{"formula": "KIn3O2F6", "sg": "P-3m1", "xc": "r2SCAN", "shortest In–O bond length [Å]": 2.08, "shortest In–F bond length [Å]": 2.16, "shortest K–F bond length [Å]": 2.65}